Simulation summary

LDA gives Li$_{2}$Mg$_{2}$TlGaO$_{6}$ (space group C2) (biaxially strained by +0.75% in the (001) plane) a calculated band gap of 1.67 eV.
GGA-PBEsol gives RbAuTeSe$_{2}$ (space group C2/c) (remark: doubtful) a static dielectric constant of 15.5.